| formula | system | theory | remark | maximum zone-center phonon frequency (no LO-TO splitting) [cm-1] |
|---|---|---|---|---|
| full-Heusler SnRu2Zr | biaxial ε∥ = -0.5%, (001) plane | DFT (PBEsol) | without LO-TO splitting | 217 |